Computed values

gaseous AlBr3(OMe2), name: tribromo(dimethyl ether)aluminium
functional: G0W0@ωB97X-D3(BJ)//ωB97X-D3(BJ)
remark: not checked against measurements
BE of occupied level 14 (levels counted from the highest, degeneracies grouped): 23.3 eV
BE of occupied level 15 (levels counted from the highest, degeneracies grouped): 23.5 eV
BE of occupied level 16 (levels counted from the highest, degeneracies grouped): 23.6 eV
BE of occupied level 17 (levels counted from the highest, degeneracies grouped): 25.1 eV
BE of occupied level 18 (levels counted from the highest, degeneracies grouped): 34.4 eV

pristine W(110) after an uptake of 4.7 F atoms nm⁻², recoil ejection of F from the surface, kick along the outward normal to the F atom, which has 3 F-W bonds to the surface and lies 0.12 Å below the highest atom, 0.85 nm² cell at 0 K
functional: r2SCAN molecular dynamics
remark: this method missed its lab check on differences between elements' cohesive energies
minimum recoil energy for ejection: 5.28 eV
recoil-threshold to frozen-atom-removal energy ratio: 1.02

a shorted capacitor of wurtzite Al0.67Sc0.33N (0001) between Mo(110) electrodes, 8 cation planes thick, ordered alloy with zigzag chains of the rarer cation, bcc Mo strained to fit the film, single domain, with 1/3 O added for each outermost cation at its top interface, polarized away from the top interface
functional: LDA on r2SCAN+rVV10 geometries
remark: not checked against measurements; an interface reacted
out-of-plane E-field in the film (negative if depolarizing): 0.0 MV/cm

the gas-phase ion-pair formation e⁻ + SeMePh → SePh⁻ + CH3⁺ + e⁻
functional: B2GP-PLYP-D3(BJ)//ωB97X-D3(BJ)
remark: not checked against measurements
minimum energy thermochemically required for the reaction at 0 K: 10.01 eV

clean InSb(110), reaction CBr4(g) → CBr3* + Br* (dissociative adsorption; CBr3 goes to the Sb atom and Br to the In atom) at two bonded surface atoms (bare In and bare Sb), 1.80 nm² cell
functional: transition-state theory on rev-vdW-DF2//r2SCAN+rVV10
remark: r2SCAN+rVV10 missed its lab check on barriers; its electronic state is in doubt
log10(rate/s⁻¹) per free site from the gas at 1 Torr, 300 °C: 2.6
log10(rate/s⁻¹) per free site from the gas at 1 Torr, 400 °C: 2.6
log10(rate/s⁻¹) per free site from the gas at 1 Torr, 500 °C: 2.6
log10[k(300 °C)/s⁻¹], starting from an intermediate: 7.0
log10[k(400 °C)/s⁻¹], starting from an intermediate: 7.8
log10[k(500 °C)/s⁻¹], starting from an intermediate: 8.4

reaction Rh(acac)(cod)* → Rh(CH3C(O)CHC(CH2)O)(cod)* + H* on Rh(211) precovered with 5.6 Al per nm², 1.78 nm² cell, acac: acetylacetonate, cod: 1,5-cyclooctadiene
functional: RPBE//rev-vdW-DF2
E_TS − E(gas-phase reactant): 0.16 eV

pristine Cu(111) after an uptake of 4.6 H atoms nm⁻², recoil ejection of CuH from the surface, kick along the outward normal to the group CuH as a whole with ligands that it shared with its neighbours, which has 9 Cu-Cu, 1 Cu-H and 2 H-Cu bonds to the surface and whose Cu lies 0.91 Å below the highest atom, 0.66 nm² cell at 0 K
functional: r2SCAN
pre-recoil average Bader net charge of the copper atoms bonded to it: 0.04 e
pre-recoil average Bader net charge of the hydrogen atoms bonded to it: -0.26 e

gaseous TiCl4(py), name: tetrachloro(pyridine)titanium
functional: binary-encounter-Bethe (BEB) theory on G0W0 levels//ωB97X-D3(BJ)
remark: not checked against measurements
total electron-impact ionization cross section at 12 eV: 0.786 Å²
total electron-impact ionization cross section at 15 eV: 4.73 Å²
total electron-impact ionization cross section at 20 eV: 11.8 Å²
total electron-impact ionization cross section at 30 eV: 21.4 Å²
total electron-impact ionization cross section at 50 eV: 29.0 Å²
total electron-impact ionization cross section at 70 eV: 30.5 Å²

zinc-blende GeSi (F-43m), Au on Si's site, ordered model, charge -1
functional: HSE06 (partly with r2SCAN force constants) + T-matrix
remark: not checked against measurements; rough, as its electronic state depends on the k-points; the real, disordered material conducts heat much less well; the force constants are rough
lowest phonon resonance frequency (sharp or broad resonance) in the scattering phase shifts: 1.4 THz

cubic Y2O3 (Ia-3), Cu on Y's site, on the Y site with 6 O neighbours at a mean 2.28 Å, net spin 2 μB at charge 0 and 1 μB at charge -1, in a metastable form at charge -1
functional: HISS
remark: this method missed its lab check
trap level E_t − E_v (0/-): 1.76 eV
trap depth E_c − E_t (0/-): 4.66 eV

silicon carbodiimide nitride (Aea2), bismuth incorporated on the carbon sublattice (BiC)
functional: DD-RSH-CAM
remark: this method missed its lab check on levels
no-phonon line energy for electron trapping by the defect in charge state 0: 4.08 eV
lattice reorganization energy λ (e⁻ capture, initial q = 0): 0.75 eV
average vibrational quantum for electron capture by a centre of charge 0: 95 meV
HR factor S, lower limit (e⁻ capture, charge state 0): 7.9
classical barrier for nonradiative electron capture in the 0 charge state: 3.68 eV
vertical emission energy for radiative electron capture by the 0 state: 3.33 eV

wurtzite gallium(III) nitride, calcium-beryllium pair (CaGa–BeGa), in its lowest form at each charge
functional: HSE06
remark: not checked against measurements
minimum principal component of the elastic dipole tensor for q = 0 (positive = expansive): -0.3 eV
second-largest principal component of the elastic dipole tensor for charge state 0 (positive if the defect expands the lattice): 3.9 eV
largest principal value of the elastic dipole tensor in charge state 0 (positive for lattice expansion): 11.9 eV